Calculated properties

## pristine (111) facet of Ni, ordered monolayer of the amine C6H7N (R-NH2 → RNH2*, R = phenyl), 2-molecule cell, 3.85 molecules/nm²
rev-vdW-DF2 results
remark: not checked against measurements; uncertain by about 0.2 μB
change in spin moment of the ferromagnetic slab upon adsorption: -0.2 μB per molecule

## pristine (0001) facet of Co, ordered monolayer of the alcohol C10H5F17O (R-OH → RO* + ½ H2, R = 1H,1H,2H,2H-perfluorodecyl), 1-molecule cell, 3.17 molecules/nm²
optB88-vdW on rev-vdW-DF2 geometries results
remark: not checked against measurements; uncertain by about 0.2 μB
change in spin moment of the ferromagnetic slab upon adsorption: 0.0 μB per molecule